Calculated properties

Task: estimate the r2SCAN result for Ba2CaTeO6 (Fm-3m).
Answer: volume 14.9 Å^3/atom